DFT results

When the (110) surface of YSc2N3 (I4/mmm) (4.6 Å film) is calculated with RPBE, the electron affinity χ is 2.08 eV.

When Cu_Al^× in AlCu3 (#123) (Cu-rich environment, 32 atoms per supercell) is calculated with GGA-PBEsol (remark: doubtful), the E_f is -0.01 eV.

When Ga2Te2Se (#9) is calculated with GGA-PBE, the ΔEf is -0.43 eV per atom.

When ZnAl2O4 spinel (Fd-3m) is calculated with HSE06 hybrid DFT, the calculated largest energy gap near the Fermi level is 5.680 eV and the calculated electronic gap between occupied and empty levels is 5.680 eV.

When Ga9In2AlN12 (#8) is calculated with SevenNet-0 (machine-learned potential), the Hill-averaged shear modulus GH is 81.11 GPa, the aggregate Young's modulus Y (VRH) is 210.1 GPa, the highest Γ-point phonon frequency of the simulation cell is 690.2 cm-1, the energy relative to the composition-weighted average of InGa3N4 and AlGa3N4 in their Cm forms is -4.589 meV/atom, the polycrystalline Poisson's ratio ν (Hill average) is 0.295 and the Vickers hardness (empirical model) is 12.25 GPa.

We ran r2SCAN+D3(BJ) on InBi2SbS6 (#8) (remark: doubtful: the cell and its end members may not have kept one structure) and found that its energy relative to the composition-weighted average of BiSbS3 and BiInS3 in their Cm forms is -10.44 meV/atom.

When the (100) surface of Ti4CN (I-4m2) (8.3 Å film) is calculated with GGA-PBEsol, the average nearest-neighbor distance ⟨dNN⟩ is 2.034 angstrom, the film thickness (nucleus to nucleus) is 6.473 angstrom and the minimum nearest-neighbour distance is 1.994 angstrom.

When Hf3Se5S (#157) is calculated with r2SCAN+D3(BJ), the cell volume per atom is 24.7 Å^3/atom.

We ran GGA-PBEsol on IrCu2Al3 (C2/m) and found that its lattice parameter a is 4.197 angstrom, its cell length b is 12.52 angstrom and its lattice parameter c is 2.983 angstrom.

We ran PET-OMat-S (machine-learned potential) on Mo3SiC4 (#215) and found that its isotropic aggregate VS is 2.686 km/s and its elastic-constant Debye temperature TD is 392.1 K.

We ran r2SCAN meta-GGA on a 2D sheet of 1T-TiSe2 (3-layer slab) and found that its density of states N(E) averaged over approximately EF ± 0.2 eV is 0.227 states/eV per atom.

We ran GGA-PBE on AlInO3 (#12) and found that its minimum nearest-neighbour distance is 1.774 angstrom.